r2SCAN meta-GGA predicts that the (100) surface of Ca4PSbO in I4mm (11.3 Å film) (remark: doubtful: it includes the strain energy of another functional's geometry) has a surface energy of 0.93 J/m2. DFT (PBEsol) gives ZnHgMgTe3(1 0 0) in Imm2, no. 44 (4.5 Å film) an electron affinity of 3.58 eV.